Q: What does HSE06 on r2SCAN geometries give for β-phase Ga₂O₃ (C2/m) at a doping level of 3.2×10²¹ cm⁻³ (Nb substituting for 8.33% of the Ga atoms) (periodic array of neutral dopants, site beside 6 O, at the undoped r2SCAN lattice, site symmetry m, no spin-orbit coupling) (remark: not checked against measurements)?
A: The impurity scattering potential for electrons (rms matrix element times cell volume) at q = 0.87 Å⁻¹ and 1.74 eV from the conduction band edge is 24 eV Å³.

Q: What does CCSD(T)//ωB97X-D3(BJ) give for the gas-phase dissociative ionization e⁻ + Si(nPr)Cl2 → SiCl2 + nPr⁺ (rearranged) + 2 e⁻ (remark: not checked against measurements)?
A: The 0 K thermochemical limit for the reaction is 9.19 eV.